Calculated properties

* CdSrPCl [Pmm2]: GGA-PBE formation enthalpy -0.98 eV atom⁻¹
* Zn2MgCd3O6 [P31m]: r2SCAN+rVV10 mean atomic volume 13.8 Å³/atom
* Zr3CaSr2O9 [Cmmm]: SevenNet-0 (machine-learned potential) softest optical mode frequency at q = 0 (negative if unstable) -155.4 cm^-1
* Ga2AlN3 [Imm2]: SevenNet-l3i5 (machine-learned potential) ΔE relative to the Cc configuration 0.238 meV/atom